crystal; space group; theory; N(E) within ~0.2 eV of EF [states/eV per atom]
NaSnTe2; #140; HLE17; 0.305